- Cu₂InY₃ (P4/mmm, #123): r²SCAN modulus of rigidity 34.3 GPa, modulus of elasticity 88.4 GPa, ν 0.29, D_calc 6.20 g/cm^3, bulk modulus of elasticity 69.8 GPa, universal anisotropy index A^U 0.25
- Hf₃O (R-3c, #167): r²SCAN D(EF) with spin-orbit interaction 0.25 per eV per atom, E_coh (SOC) 6.68 eV/atom
- CdO₆PbTe (P-31c, #163): r²SCAN DOS effective mass md* of the conduction band 0.23 m0, effective density of states for electrons at room temperature 2.8e+18 cm⁻³, spacing of the two lowest CBs 1.61 eV, valence-band hole effective mass 4.6 m0, effective hole mass for density of states calculations 9.8 m0, effective density of states for holes at room temperature 7.8e+20 cm⁻³
- B₂O₆PdSn (P-1, #2): r²SCAN computed direct gap Eg,dir with spin-orbit coupling included 1.40 eV